Relaxed structures from a DFT study of interstitial H near the interface of HfO2 on Ga-terminated GaAs(001)

They can include metastable forms and reference structures, such as a clean host or a free molecule. Learned potentials proposed many of the starting structures, and made any amorphous part.

A periodic cell (As40Ga48H3Hf38O87, charge -1), relaxed in HSE06:
216
Lattice="11.3358 0 0 0 11.3358 0 0.2078 -0.655 27.7449" pbc="T T T"
Ga 8.289 0.382 0.216
Ga 5.499 8.326 0.229
Ga 3.362 10.881 0.222
Ga 5.91 2.703 0.446
Ga 11.066 3.055 0.383
Ga 2.509 5.538 0.466
Ga 0.343 8.091 0.614
Ga 8.767 5.651 0.815
As 7.185 9.799 1.436
As 4.367 1.285 1.678
As 9.932 1.369 1.747
As 1.665 9.802 1.728
As 4.212 6.882 1.751
As 1.344 4.064 1.91
As 7.183 4.181 1.907
As 10.034 7.182 2.141
Ga 2.929 2.654 3.147
Ga 5.859 11.123 3.096
Ga 0.155 11.24 3.063
Ga 5.696 5.568 3.217
Ga 2.901 8.348 3.241
Ga 8.587 2.742 3.282
Ga 0.064 5.6 3.337
Ga 8.228 8.865 3.5
H 7.195 9.823 4.384
As 1.508 1.282 4.58
As 7.171 1.28 4.601
As 4.306 4.113 4.6
As 7.15 6.935 4.615
As 4.357 9.795 4.569
As 10.134 9.896 4.609
As 10.007 4.129 4.701
As 1.549 6.954 4.715
Ga 8.639 -0.089 6.008
Ga 0.112 2.694 6.038
Ga 5.77 2.72 5.998
Ga 0.117 8.41 6.043
Ga 5.775 8.397 5.999
Ga 2.923 11.188 5.993
Ga 2.965 5.541 6.083
Ga 8.559 5.543 6.054
As 4.351 1.292 7.397
As 1.524 4.114 7.444
As 9.991 6.995 7.424
As 7.192 9.824 7.408
As 10.025 1.32 7.487
As 7.158 4.13 7.492
As 4.367 6.994 7.481
As 1.517 9.814 7.492
Ga 5.775 -0.104 8.823
Ga 2.977 2.718 8.825
Ga 0.08 5.55 8.8
Ga 8.57 8.409 8.83
Ga 0.088 -0.1 8.908
Ga 8.614 2.727 8.905
Ga 5.763 5.584 8.908
Ga 2.933 8.384 8.905
As 1.582 1.332 10.261
As 7.171 1.29 10.291
As 4.339 4.138 10.292
As 10.033 4.187 10.297
As 1.493 6.902 10.254
As 7.19 7.026 10.31
As 4.379 9.838 10.284
As 9.938 9.812 10.278
Ga 0.217 2.797 11.637
Ga 11.349 8.314 11.576
Ga 2.98 -0.068 11.701
Ga 5.78 2.737 11.687
Ga 2.893 5.508 11.734
Ga 8.617 5.62 11.709
Ga 5.78 8.455 11.742
Ga 8.484 -0.177 11.772
As 10.095 1.343 12.889
As 1.508 9.698 12.863
As 4.343 6.988 13.044
As 7.183 4.221 13.118
As 4.388 1.381 13.17
As 9.968 7.02 13.181
As 1.519 4.116 13.268
As 7.063 9.796 13.348
Ga 11.163 10.877 14.066
Ga 8.613 2.635 14.25
Ga 2.793 8.288 14.385
Ga 5.587 5.493 14.489
Ga 0.278 5.845 14.519
Ga 3.275 2.997 14.647
Ga 6.018 0.334 14.674
Ga 8.695 8.5 14.711
O 7.604 1.268 14.912
O 9.813 9.953 14.958
O 1.656 6.975 15.09
O 4.301 4.398 15.315
H 3.373 9.265 15.441
O 0.556 -0.117 15.733
O 9.045 2.978 16.048
O 3.121 2.036 16.17
O 5.95 6.09 16.2
O 11.09 5.444 16.273
O 8.226 7.803 16.391
O 5.827 0.846 16.472
O 10.918 8.125 16.505
O 5.505 9.11 16.842
Hf 1.654 0.929 17.02
Hf 7.83 1.458 17.016
Hf 10.48 10.19 16.955
O 0.773 2.778 17.138
O 3.317 -0.212 17.159
O 8.762 -0.186 17.208
Hf 1.432 7.023 17.152
O 3.495 7.264 17.188
Hf 10.406 3.83 17.29
Hf 4.236 5.253 17.268
Hf 6.399 7.569 17.522
O 2.209 5.144 17.638
O 1.712 8.987 17.799
Hf 4.549 1.375 17.948
Hf 9.737 7.333 17.898
Hf 3.809 9.338 17.884
O 11.374 0.292 18.186
O 4.075 3.469 18.268
O 9.267 5.315 18.314
O 6.545 1.955 18.635
O 9.161 2.341 18.567
O 5.352 6.046 18.727
O 10.308 9.162 18.742
Hf 1.99 3.551 18.858
O 0.214 6.944 18.866
O 7.921 7.795 18.922
O 2.485 1.528 18.951
O 4.905 -0.202 19.155
O 11.262 3.851 19.195
O 5.028 8.434 19.363
Hf 0.888 8.96 19.674
Hf 10.593 1.138 19.85
O 2.534 7.321 20.074
O 2.714 10.066 20.057
Hf 9.619 4.701 20.201
Hf 7.658 2.12 20.298
O 8.833 0.454 20.429
Hf 4.513 6.738 20.549
O 2.284 4.59 20.583
O 0.218 10.743 20.67
O 7.712 4.109 20.844
Hf 4.866 9.971 20.801
Hf 7.918 8.035 20.867
O 0.795 1.875 21.051
O 9.73 2.746 21.085
O 9.262 6.526 21.112
Hf 2.287 0.42 21.162
O 5.031 4.745 21.316
O 6.772 9.689 21.28
O 6.439 6.788 21.358
O 11.148 5.083 21.546
Hf 1.441 6.385 21.505
O 0.452 8.178 21.522
O 9.243 9.384 21.637
O 3.477 2.176 21.722
O 6.741 1.157 21.794
O 4.382 8.332 21.96
O 4.148 -0.072 22.128
Hf 3.394 4.059 22.246
Hf 8.068 -0.383 22.268
Hf 6.675 4.948 22.447
O 3.223 6.211 22.438
Hf 11.26 3.128 22.458
Hf 11.061 9.85 22.635
O 1.613 10.735 22.761
Hf 10.032 6.305 23.11
O 9.887 0.169 23.172
O 1.631 3.888 23.227
O 7.969 6.263 23.34
Hf 4.704 1.46 23.4
O 0.683 6.433 23.532
O 6.348 3.038 23.57
O 9.91 4.239 23.554
O 10.109 8.321 23.743
Hf 4.136 7.638 23.863
O 0.337 1.964 24.018
O 5.561 5.625 24.057
O 7.605 10.271 24.062
O 3.899 3.405 24.203
O 4.336 9.773 24.41
O 2.977 1.105 24.495
O 6.009 7.988 24.588
O 2.291 8.298 24.561
Hf 2.404 10.384 24.718
O 11.5 10.228 24.784
O 5.878 0.717 24.855
Hf 1.912 2.919 25.089
Hf 10.552 0.714 25.151
O 3.338 6.134 25.235
O 9.137 2.163 25.307
Hf 7.12 2.354 25.345
O 9.626 6.275 25.274
Hf 7.391 6.527 25.298
Hf 6.137 9.855 25.29
Hf 1.387 6.564 25.438
O 7.753 4.389 25.502
Hf 9.84 4.247 25.593
O 0.605 4.565 25.574
Hf 9.904 8.79 25.643
Hf 4.74 4.702 25.701
O 7.995 8.345 26.094
O 0.508 1.799 26.454
O 9.561 10.68 26.451
O 5.72 3.077 26.642
O 11.409 7.895 26.57
O 2.484 10.656 26.621
O 3.083 3.878 26.654
O 5.854 6.231 26.698
O 5.045 9.26 27.149
O 7.315 0.973 27.197
H 8.302 5.891 27.439
O 1.752 6.284 27.523
O 10.053 3.746 27.591

A periodic cell (As40Ga48H3Hf38O87, charge -1), relaxed in HSE06:
216
Lattice="11.3358 0 0 0 11.3358 0 0.2078 -0.655 27.7449" pbc="T T T"
Ga 8.274 0.288 0.214
Ga 5.749 8.322 0.228
Ga 3.457 10.822 0.262
Ga 11.086 3.002 0.385
Ga 5.94 2.694 0.475
Ga 2.565 5.571 0.495
Ga 0.397 8.129 0.593
Ga 8.772 5.529 0.813
As 8.053 9.209 0.795
As 4.36 1.302 1.71
As 4.3 6.951 1.744
As 9.919 1.339 1.751
As 1.677 9.818 1.769
As 1.389 4.046 1.901
As 7.174 4.164 1.979
As 10.21 6.959 2.079
H 6.541 10.305 2.479
Ga 8.616 8.534 3.082
Ga 0.128 11.252 3.09
Ga 2.936 2.664 3.182
Ga 5.712 5.632 3.248
Ga 5.686 -0.04 3.296
Ga 8.596 2.707 3.307
Ga 2.935 8.359 3.254
Ga 0.166 5.485 3.435
As 1.485 1.3 4.609
As 4.317 4.154 4.621
As 7.175 7.099 4.566
As 10.023 9.889 4.576
As 7.149 1.335 4.703
As 9.974 4.128 4.744
As 1.56 6.984 4.741
As 4.273 9.843 4.682
Ga 8.534 5.634 6.033
Ga 0.068 8.445 6.03
Ga 5.747 8.449 6.033
Ga 2.854 -0.112 6.081
Ga 8.61 -0.074 6.051
Ga 0.095 2.708 6.073
Ga 5.758 2.786 6.067
Ga 2.964 5.564 6.109
As 4.332 1.328 7.43
As 9.987 7.019 7.437
As 7.175 9.844 7.447
As 10.016 1.319 7.508
As 1.516 4.133 7.463
As 7.16 4.205 7.507
As 4.373 7.014 7.497
As 1.456 9.826 7.527
Ga 5.755 -0.068 8.848
Ga 0.074 5.569 8.813
Ga 2.964 2.746 8.855
Ga 8.601 2.757 8.902
Ga 5.762 5.619 8.942
Ga 2.917 8.408 8.909
Ga 8.566 8.422 8.851
Ga 11.395 -0.09 8.955
As 7.164 1.32 10.298
As 1.569 1.35 10.275
As 4.33 4.168 10.309
As 10.026 4.203 10.302
As 1.487 6.921 10.263
As 7.185 7.054 10.335
As 9.916 9.825 10.311
As 4.364 9.858 10.292
Ga 0.209 2.816 11.648
Ga 11.342 8.327 11.592
Ga 2.967 -0.05 11.711
Ga 5.771 2.761 11.694
Ga 8.613 5.636 11.717
Ga 8.466 -0.154 11.789
Ga 2.885 5.531 11.75
Ga 5.767 8.48 11.755
As 10.09 1.357 12.892
As 1.505 9.711 12.871
As 7.177 4.24 13.118
As 4.336 7.011 13.055
As 4.382 1.396 13.166
As 9.964 7.029 13.19
As 1.513 4.132 13.274
As 7.056 9.81 13.359
Ga 11.156 10.888 14.069
Ga 8.608 2.654 14.243
Ga 2.787 8.304 14.401
Ga 5.586 5.511 14.49
Ga 0.274 5.858 14.526
Ga 3.271 3.009 14.644
Ga 6.01 0.343 14.666
Ga 8.69 8.507 14.723
O 7.595 1.284 14.892
O 9.814 9.955 14.956
O 1.651 6.99 15.094
O 4.298 4.412 15.304
H 3.364 9.289 15.448
O 0.552 -0.112 15.731
O 9.046 2.989 16.034
O 3.13 2.041 16.162
O 5.952 6.098 16.201
O 11.095 5.448 16.274
O 8.223 7.812 16.399
O 5.829 0.842 16.458
O 10.913 8.126 16.51
O 5.503 9.113 16.83
Hf 1.656 0.938 17.014
Hf 7.834 1.461 16.994
Hf 10.485 10.19 16.959
O 3.315 -0.207 17.141
O 0.779 2.784 17.12
O 8.768 -0.182 17.19
Hf 1.429 7.027 17.161
O 3.493 7.269 17.178
Hf 10.41 3.826 17.284
Hf 4.234 5.259 17.261
Hf 6.393 7.577 17.53
O 2.21 5.148 17.641
O 1.709 8.991 17.806
Hf 4.549 1.379 17.933
Hf 9.733 7.337 17.91
Hf 3.808 9.347 17.873
O 11.387 0.288 18.186
O 4.081 3.473 18.258
O 9.278 5.313 18.308
O 9.175 2.346 18.543
O 6.55 1.96 18.601
O 5.347 6.045 18.721
O 10.311 9.166 18.748
O 2.487 1.537 18.936
Hf 2.001 3.552 18.859
O 0.21 6.942 18.87
O 7.917 7.788 18.929
O 4.902 -0.205 19.13
O 11.27 3.833 19.192
O 5.02 8.432 19.346
Hf 0.89 8.964 19.686
Hf 10.625 1.149 19.846
O 2.521 7.314 20.062
O 2.717 10.071 20.064
Hf 9.632 4.699 20.194
Hf 7.681 2.119 20.253
O 8.867 0.448 20.379
Hf 4.502 6.737 20.536
O 2.289 4.573 20.592
O 0.23 10.745 20.687
O 7.719 4.105 20.812
Hf 4.874 9.983 20.786
Hf 7.914 8.008 20.879
O 0.807 1.874 21.072
O 9.738 2.745 21.086
O 9.293 6.526 21.087
Hf 2.279 0.399 21.203
O 6.788 9.685 21.22
O 5.016 4.72 21.303
O 6.42 6.765 21.342
O 11.153 5.073 21.546
Hf 1.438 6.372 21.497
O 0.454 8.169 21.533
O 6.768 1.155 21.718
O 9.251 9.349 21.651
O 3.451 2.158 21.77
O 4.361 8.345 21.924
O 4.165 -0.08 22.138
Hf 8.084 -0.377 22.199
Hf 3.393 4.043 22.27
Hf 6.664 4.908 22.41
O 3.224 6.208 22.422
Hf 11.261 3.134 22.467
Hf 11.064 9.828 22.668
O 1.619 10.712 22.791
Hf 10.039 6.32 23.109
O 9.89 0.149 23.17
O 1.628 3.899 23.248
O 7.969 6.249 23.259
Hf 4.67 1.431 23.461
O 0.685 6.418 23.534
O 6.323 2.961 23.567
O 9.924 4.261 23.575
Hf 4.061 7.67 23.826
O 10.12 8.321 23.792
O 0.33 1.975 24.026
O 7.492 10.37 23.962
O 5.604 5.546 24.052
O 3.886 3.388 24.233
O 4.293 9.761 24.436
O 2.938 1.095 24.541
O 5.935 7.957 24.483
O 2.241 8.298 24.564
O 11.503 10.223 24.821
Hf 2.375 10.379 24.785
O 5.82 0.709 24.941
Hf 10.535 0.711 25.138
Hf 1.894 2.924 25.114
O 3.355 6.132 25.203
Hf 7.331 6.523 25.182
O 9.125 2.167 25.298
O 9.557 6.302 25.276
Hf 6.151 9.807 25.254
Hf 7.104 2.321 25.35
Hf 1.399 6.539 25.442
O 7.724 4.374 25.455
Hf 9.789 4.264 25.605
O 0.582 4.567 25.605
Hf 4.754 4.697 25.716
Hf 9.881 8.767 25.712
O 7.874 8.431 25.833
O 9.529 10.696 26.392
O 0.533 1.756 26.46
O 11.447 7.858 26.559
O 5.739 3.074 26.678
O 3.091 3.899 26.678
O 5.887 6.219 26.665
O 2.549 10.595 26.689
O 5.176 9.257 27.227
O 7.338 0.959 27.255
H 8.365 5.758 27.42
O 1.813 6.306 27.537
O 10.058 3.658 27.58

A periodic cell (As40Ga48H2Hf38O87), relaxed in r2SCAN:
215
Lattice="11.3358 0 0 0 11.3358 0 0.2078 -0.655 27.7449" pbc="T T T"
Ga 8.306 0.362 0.239
Ga 5.519 8.317 0.241
Ga 3.368 10.863 0.204
Ga 5.917 2.681 0.435
Ga 11.067 3.054 0.376
Ga 2.521 5.54 0.456
Ga 0.403 8.161 0.577
Ga 8.685 5.584 0.771
As 7.195 9.778 1.541
As 4.347 1.284 1.656
As 9.941 1.376 1.75
As 4.214 6.881 1.75
As 1.672 9.828 1.757
As 1.351 4.067 1.898
As 7.158 4.151 1.936
As 10.126 7.04 2.009
Ga 5.802 11.177 3.076
Ga 0.126 11.25 3.089
Ga 2.923 2.661 3.16
Ga 5.701 5.598 3.226
Ga 2.913 8.345 3.242
Ga 8.591 8.524 3.177
Ga 8.59 2.721 3.29
Ga 0.105 5.554 3.394
As 1.498 1.286 4.59
As 7.157 1.261 4.604
As 4.312 4.127 4.601
As 7.167 7.035 4.578
As 4.363 9.808 4.57
As 10.046 9.882 4.59
As 9.978 4.133 4.715
As 1.542 6.98 4.726
Ga 2.923 -0.136 6.007
Ga 8.611 -0.086 6.037
Ga 0.101 2.703 6.05
Ga 5.758 2.717 6.008
Ga 8.541 5.593 6.047
Ga 0.081 8.429 6.046
Ga 5.758 8.418 6.022
Ga 2.954 5.543 6.087
As 4.342 1.301 7.409
As 1.515 4.12 7.449
As 9.985 7.002 7.434
As 7.177 9.826 7.429
As 10.017 1.315 7.482
As 7.152 4.147 7.472
As 4.366 6.993 7.473
As 1.503 9.82 7.481
Ga 5.759 -0.092 8.843
Ga 2.965 2.725 8.838
Ga 0.073 5.552 8.812
Ga 8.564 8.407 8.847
Ga 0.081 -0.102 8.917
Ga 8.6 2.735 8.897
Ga 5.759 5.582 8.913
Ga 2.923 8.39 8.9
As 1.571 1.335 10.262
As 7.164 1.301 10.293
As 4.33 4.143 10.297
As 10.022 4.186 10.293
As 1.489 6.906 10.252
As 7.179 7.026 10.313
As 4.365 9.839 10.285
As 9.929 9.814 10.283
Ga 0.206 2.797 11.642
Ga 11.343 8.315 11.579
Ga 2.967 -0.066 11.708
Ga 5.769 2.739 11.698
Ga 2.885 5.514 11.744
Ga 8.607 5.618 11.714
Ga 5.765 8.454 11.746
Ga 8.477 -0.168 11.78
As 10.09 1.345 12.896
As 1.498 9.698 12.863
As 7.173 4.223 13.122
As 4.33 6.995 13.052
As 4.377 1.379 13.176
As 9.96 7.02 13.178
As 1.509 4.116 13.27
As 7.049 9.797 13.346
Ga 11.158 10.877 14.067
Ga 8.602 2.634 14.248
Ga 2.783 8.298 14.392
Ga 5.577 5.498 14.489
Ga 0.266 5.843 14.515
Ga 6.003 0.326 14.686
Ga 3.262 2.994 14.653
Ga 8.683 8.502 14.707
O 7.593 1.262 14.908
O 9.801 9.958 14.954
O 1.647 6.976 15.085
O 4.294 4.396 15.318
H 3.358 9.27 15.447
O 0.564 -0.136 15.732
O 9.04 2.974 16.044
O 3.122 2.027 16.175
O 5.937 6.103 16.199
O 11.088 5.446 16.276
O 8.213 7.812 16.389
O 5.823 0.835 16.486
O 10.9 8.117 16.5
O 5.485 9.128 16.852
Hf 1.655 0.916 17.022
Hf 7.827 1.457 17.017
Hf 10.473 10.183 16.956
O 0.768 2.768 17.127
Hf 1.413 7.013 17.148
O 3.323 -0.221 17.19
O 8.75 -0.197 17.212
O 3.479 7.269 17.192
Hf 10.403 3.822 17.285
Hf 4.231 5.253 17.272
Hf 6.389 7.584 17.52
O 2.2 5.137 17.628
O 1.68 8.989 17.785
Hf 9.721 7.327 17.898
Hf 3.777 9.317 17.902
Hf 4.553 1.385 17.964
O 11.365 0.289 18.185
O 4.074 3.471 18.276
O 9.254 5.31 18.31
O 6.548 1.98 18.634
O 9.163 2.332 18.566
O 5.347 6.053 18.73
O 10.294 9.158 18.75
Hf 1.982 3.545 18.854
O 0.203 6.932 18.873
O 7.91 7.809 18.922
O 2.475 1.521 18.963
O 4.921 -0.136 19.221
O 11.26 3.845 19.195
O 5.037 8.448 19.37
Hf 0.873 8.96 19.67
Hf 10.587 1.136 19.85
O 2.72 10.058 20.032
O 2.541 7.323 20.057
Hf 9.621 4.702 20.195
Hf 7.65 2.121 20.303
O 8.823 0.45 20.435
Hf 4.516 6.744 20.548
O 2.283 4.588 20.573
O 0.216 10.74 20.663
O 7.711 4.117 20.838
Hf 4.881 9.982 20.811
Hf 7.923 8.046 20.866
Hf 2.302 0.425 21.131
O 0.799 1.874 21.053
O 9.725 2.745 21.089
O 9.267 6.536 21.105
O 5.038 4.746 21.31
O 6.772 9.687 21.329
O 6.442 6.801 21.364
O 11.154 5.082 21.542
Hf 1.449 6.386 21.492
O 0.452 8.174 21.526
O 9.251 9.397 21.636
O 3.494 2.172 21.696
O 6.725 1.158 21.813
O 4.374 8.34 21.968
O 4.139 -0.086 22.154
Hf 3.397 4.055 22.228
Hf 8.078 -0.375 22.285
Hf 6.684 4.956 22.437
O 3.226 6.208 22.436
Hf 11.262 3.12 22.453
Hf 11.072 9.858 22.631
O 1.618 10.75 22.75
Hf 10.04 6.312 23.091
O 9.908 0.193 23.159
O 1.638 3.886 23.224
O 7.981 6.266 23.342
Hf 4.724 1.46 23.38
O 9.908 4.243 23.548
O 0.687 6.424 23.531
O 6.375 3.058 23.569
O 10.11 8.32 23.738
Hf 4.157 7.639 23.858
O 0.345 1.968 24.026
O 5.568 5.643 24.056
O 7.677 10.275 24.107
O 3.919 3.409 24.191
O 4.357 9.774 24.434
O 2.993 1.11 24.499
O 2.3 8.299 24.54
O 6.044 8.005 24.569
Hf 2.422 10.388 24.696
O 5.9 0.716 24.837
O 11.505 10.226 24.779
Hf 10.56 0.709 25.15
Hf 1.929 2.916 25.08
O 3.343 6.126 25.238
O 9.143 2.159 25.311
Hf 7.134 2.36 25.329
O 9.629 6.286 25.296
Hf 7.398 6.535 25.295
Hf 6.172 9.863 25.301
Hf 1.397 6.57 25.42
O 7.76 4.399 25.519
Hf 9.859 4.254 25.575
O 0.615 4.569 25.582
Hf 9.897 8.793 25.636
Hf 4.753 4.699 25.691
O 7.988 8.351 26.136
O 0.52 1.794 26.461
O 9.581 10.674 26.478
O 5.734 3.066 26.646
O 11.426 7.919 26.557
O 2.478 10.631 26.616
O 3.096 3.87 26.656
O 5.854 6.237 26.699
O 7.306 0.919 27.208
O 5.085 9.263 27.174
H 8.231 5.914 27.494
O 1.769 6.298 27.524
O 10.034 3.733 27.581
